Simulation summary

Compound	Space group	System	Theory	B–Si separation averaged over 3 neighbours of the defect's boron atom (64-site supercell, single-k-point sampling) [Å]
diamond cubic Si	Fd-3m	Te–B complex (Te_{Si}–B_{Si}), charge 0, Cs but nearly C3v symmetry	RPBE at r2SCAN's lattice	2.068